First-principles data

Task: estimate the r²SCAN+U shifted to the HSE06 gap result for CrF3 (Fd-3m).
Answer: direct absorption onset at α = 10 μm⁻¹ 5.78 eV, α at 589 nm (direct transitions only) 0.00 per μm and ideal PCE at 0.5 μm absorber thickness (direct transitions only) 0.0 %

Task: estimate the r²SCAN+rVV10 shifted to the HSE06 gap result for Cs2CaGeBr6 (Fm-3m).
Answer: direct absorption onset at α = 10 μm⁻¹ 4.30 eV, α at 589 nm (direct transitions only) 0.00 per μm and ideal PCE at 0.5 μm absorber thickness (direct transitions only) 0.0 %

Q: What does r²SCAN+U shifted to the HSE06 gap give for Ba2CoMoO6 (Fm-3m)?
A: The direct absorption onset at α = 10 μm⁻¹ is 3.21 eV, the α at 589 nm (direct transitions only) is 0.00 per μm and the ideal PCE at 0.5 μm absorber thickness (direct transitions only) is 4.0 %.

Q: What does r²SCAN+rVV10 shifted to the HSE06 gap give for Au2 F8 Li1 (C2/m, monoclinic)?
A: The direct absorption onset at α = 10 μm⁻¹ is 1.10 eV and the ideal PCE at 0.5 μm absorber thickness (direct transitions only) is 31.2 %.

Task: estimate the r²SCAN+U shifted to the HSE06 gap result for Cs2TlWF6 (Fm-3m).
Answer: direct absorption onset at α = 10 μm⁻¹ 5.39 eV, α at 589 nm (direct transitions only) 0.00 per μm and ideal PCE at 0.5 μm absorber thickness (direct transitions only) 3.3 %

Q: What does r²SCAN shifted to the HSE06 gap give for B1 C3 Cl1 Cs1 F9 (P2$_1$3, cubic)?
A: The direct absorption onset at α = 10 μm⁻¹ is 9.63 eV, the α at 589 nm (direct transitions only) is 0.00 per μm and the ideal PCE at 0.5 μm absorber thickness (direct transitions only) is 0.0 %.

Q: What does r²SCAN shifted to the HSE06 gap give for Ba6 Hf1 O8 (Fm$\bar{3}$m, cubic)?
A: The direct absorption onset at α = 10 μm⁻¹ is 4.67 eV, the α at 589 nm (direct transitions only) is 0.00 per μm and the ideal PCE at 0.5 μm absorber thickness (direct transitions only) is 0.1 %.

Task: estimate the r²SCAN+U+rVV10 shifted to the HSE06 gap result for Cl8 Co1 Tl6 (R$\bar{3}$m, rhombohedral).
Answer: direct absorption onset at α = 10 μm⁻¹ 4.21 eV, α at 589 nm (direct transitions only) 0.00 per μm and ideal PCE at 0.5 μm absorber thickness (direct transitions only) 1.9 %

Task: estimate the r²SCAN shifted to the HSE06 gap result for Ba2 Mg1 O6 Te1 (Fm$\bar{3}$m, cubic).
Answer: direct absorption onset at α = 10 μm⁻¹ 5.76 eV, α at 589 nm (direct transitions only) 0.00 per μm and ideal PCE at 0.5 μm absorber thickness (direct transitions only) 0.0 %

Q: What does r²SCAN shifted to the HSE06 gap give for CaTeF6 (Fm-3m)?
A: The direct absorption onset at α = 10 μm⁻¹ is 5.85 eV, the α at 589 nm (direct transitions only) is 0.00 per μm and the ideal PCE at 0.5 μm absorber thickness (direct transitions only) is 0.0 %.

Task: estimate the r²SCAN+rVV10 shifted to the HSE06 gap result for Ce1 Cl8 K1 Na2 (P2/m, monoclinic).
Answer: direct absorption onset at α = 10 μm⁻¹ 1.82 eV and ideal PCE at 0.5 μm absorber thickness (direct transitions only) 26.6 %

Q: What does r²SCAN+rVV10 shifted to the HSE06 gap give for Br6 Fr2 Rb1 Sc1 (Fm$\bar{3}$m, cubic)?
A: The direct absorption onset at α = 10 μm⁻¹ is 5.09 eV, the α at 589 nm (direct transitions only) is 0.00 per μm and the ideal PCE at 0.5 μm absorber thickness (direct transitions only) is 0.0 %.

Task: estimate the r²SCAN+rVV10 shifted to the HSE06 gap result for rock-salt cesium bromide (Fm$\bar{3}$m, cubic).
Answer: direct absorption onset at α = 10 μm⁻¹ 6.11 eV, α at 589 nm (direct transitions only) 0.00 per μm and ideal PCE at 0.5 μm absorber thickness (direct transitions only) 0.0 %

Q: What does r²SCAN shifted to the HSE06 gap give for Ba1 Hf1 O6 Sn1 Sr1 (F$\bar{4}$3m, cubic)?
A: The direct absorption onset at α = 10 μm⁻¹ is 6.82 eV, the α at 589 nm (direct transitions only) is 0.00 per μm and the ideal PCE at 0.5 μm absorber thickness (direct transitions only) is 0.0 %.

Task: estimate the r²SCAN shifted to the HSE06 gap result for Cs4 F12 Pb3 Sr1 (Im$\bar{3}$m, cubic).
Answer: direct absorption onset at α = 10 μm⁻¹ 5.08 eV, α at 589 nm (direct transitions only) 0.00 per μm and ideal PCE at 0.5 μm absorber thickness (direct transitions only) 0.0 %

Task: estimate the r²SCAN shifted to the HSE06 gap result for Bi1 O6 Ra2 Sc1 (Fm$\bar{3}$m, cubic).
Answer: direct absorption onset at α = 10 μm⁻¹ 3.93 eV, α at 589 nm (direct transitions only) 0.00 per μm and ideal PCE at 0.5 μm absorber thickness (direct transitions only) 1.5 %

Q: What does r²SCAN shifted to the HSE06 gap give for double perovskite Ba$_2$HoSbO$_6$?
A: The direct absorption onset at α = 10 μm⁻¹ is 6.75 eV, the α at 589 nm (direct transitions only) is 0.00 per μm and the ideal PCE at 0.5 μm absorber thickness (direct transitions only) is 0.0 %.

Q: What does r²SCAN shifted to the HSE06 gap give for CsCl-type calcia?
A: The direct absorption onset at α = 10 μm⁻¹ is 5.08 eV, the α at 589 nm (direct transitions only) is 0.00 per μm and the ideal PCE at 0.5 μm absorber thickness (direct transitions only) is 0.0 %.

Q: What does r²SCAN shifted to the HSE06 gap give for Ba2 Nb1 O6 Tm1 (Fm$\bar{3}$m, cubic)?
A: The direct absorption onset at α = 10 μm⁻¹ is 4.95 eV, the α at 589 nm (direct transitions only) is 0.00 per μm and the ideal PCE at 0.5 μm absorber thickness (direct transitions only) is 0.0 %.

Q: What does r²SCAN+rVV10 shifted to the HSE06 gap give for Br6 Ca1 Cs2 Sn1 (Fm$\bar{3}$m, cubic)?
A: The direct absorption onset at α = 10 μm⁻¹ is 4.12 eV, the α at 589 nm (direct transitions only) is 0.00 per μm and the ideal PCE at 0.5 μm absorber thickness (direct transitions only) is 0.1 %.

Task: estimate the r²SCAN shifted to the HSE06 gap result for Cs4PbU3O12 (Im-3m).
Answer: direct absorption onset at α = 10 μm⁻¹ 4.15 eV, α at 589 nm (direct transitions only) 0.00 per μm and ideal PCE at 0.5 μm absorber thickness (direct transitions only) 0.1 %

Task: estimate the r²SCAN shifted to the HSE06 gap result for Eu1 I1 K2 O6 (Fm$\bar{3}$m, cubic).
Answer: direct absorption onset at α = 10 μm⁻¹ 3.08 eV, α at 589 nm (direct transitions only) 0.00 per μm and ideal PCE at 0.5 μm absorber thickness (direct transitions only) 4.2 %

Q: What does r²SCAN shifted to the HSE06 gap give for O7 Pd2 Sc2 (Fd$\bar{3}$m, cubic)?
A: The direct absorption onset at α = 10 μm⁻¹ is 3.30 eV, the α at 589 nm (direct transitions only) is 0.00 per μm and the ideal PCE at 0.5 μm absorber thickness (direct transitions only) is 3.7 %.

Q: What does r²SCAN shifted to the HSE06 gap give for Ca$_3$Al$_2$Ge$_3$O$_{12}$ garnet?
A: The direct absorption onset at α = 10 μm⁻¹ is 6.59 eV, the α at 589 nm (direct transitions only) is 0.00 per μm and the ideal PCE at 0.5 μm absorber thickness (direct transitions only) is 0.0 %.

Q: What does r²SCAN+U+rVV10 shifted to the HSE06 gap give for elpasolite Cs$_2$NaMoCl$_6$?
A: The direct absorption onset at α = 10 μm⁻¹ is 5.15 eV, the α at 589 nm (direct transitions only) is 0.00 per μm and the ideal PCE at 0.5 μm absorber thickness (direct transitions only) is 0.0 %.

Task: estimate the r²SCAN shifted to the HSE06 gap result for Ca6 O8 Pb1 (Fm$\bar{3}$m, cubic).
Answer: direct absorption onset at α = 10 μm⁻¹ 4.56 eV, α at 589 nm (direct transitions only) 0.00 per μm and ideal PCE at 0.5 μm absorber thickness (direct transitions only) 0.7 %

Q: What does r²SCAN shifted to the HSE06 gap give for Ce1 F6 Hg1 (Fm$\bar{3}$m, cubic)?
A: The direct absorption onset at α = 10 μm⁻¹ is 4.91 eV, the α at 589 nm (direct transitions only) is 0.00 per μm and the ideal PCE at 0.5 μm absorber thickness (direct transitions only) is 0.0 %.